Crystal & Space group & System & Theory & Result \\
\hline
Au$_3$InGa$_2$C$_3$ & P-62m, no. 189 & - & PET-MAD-S 1.6 (machine-learned potential) & volume per atom 16.1 Å3/atom \\
InPO$_3$ & R32, no. 155 & - & r²SCAN & electron effective mass m* 1.24 m_0 \\
ordered Ta$_{0.375}$Nb$_{0.625}$N & Imm2, no. 44 & -2.4% uniaxial strain parallel to [001] & PET-OMAD-S (machine-learned potential) & volume per atom 10.3 Å3/atom \\
tetragonal PrAu2Al2 & P4/nmm & - & GGA-PBEsol & volume per atom 19.8 Å3/atom \\